| formula | case | functional | result |
|---|---|---|---|
| aqueous [Zr(OH)2(H2O)6]²⁺ | dodecahedral, singlet | ωB97M-V/SMD//B3LYP-D4 with no outer waters | intrinsic atomic orbital (IAO) charge of the Zr atom 1.77 e; average net charge per water ligand from IAO population analysis 0.18 e; mean partial charge per coordinated hydroxide in the intrinsic atomic orbital basis -0.44 e; partial charge on the most positive H atom from intrinsic atomic orbital analysis 0.444 e |
| uncharged aqueous species [Zr(C2H2O3)(OH)2(H2O)3] | distorted pentagonal bipyramidal, singlet, ligand bound by 1 alcohol O and 1 carboxyl O; ligand, in any protonation state: glycolate | ωB97M-V/SMD//B3LYP-D4 with no outer waters | intrinsic atomic orbital (IAO) charge of the Zr atom 1.71 e; intrinsic atomic orbital charge on the glycolate ligand -1.20 e; mean partial charge per coordinated hydroxide in the intrinsic atomic orbital basis -0.50 e; average net charge per water ligand from IAO population analysis 0.16 e; partial charge on the most positive H atom from intrinsic atomic orbital analysis 0.440 e |
| aqueous [ZrCl3(H2O)4]⁺ | pentagonal bipyramidal, singlet | ωB97M-V/SMD//B3LYP-D4 with no outer waters | intrinsic atomic orbital (IAO) charge of the Zr atom 1.46 e; mean IAO charge of the coordinated chlorine atoms -0.46 e; average net charge per water ligand from IAO population analysis 0.23 e; partial charge on the most positive H atom from intrinsic atomic orbital analysis 0.453 e |
| uncharged aqueous species [Zr(C2H5O2)(OH)3(H2O)] | distorted octahedral, singlet, ligand bound by 1 alcohol O and 1 alcohol OH, protonated at coordinated alcohol O; ligand, in any protonation state: ethylene glycol | ωB97M-V/SMD//B3LYP-D4 with no outer waters | intrinsic atomic orbital (IAO) charge of the Zr atom 1.69 e; intrinsic atomic orbital charge on the ethylene glycol ligand -0.35 e; mean partial charge per coordinated hydroxide in the intrinsic atomic orbital basis -0.49 e; net IAO charge on the coordinated water molecule 0.15 e; partial charge on the most positive H atom from intrinsic atomic orbital analysis 0.433 e |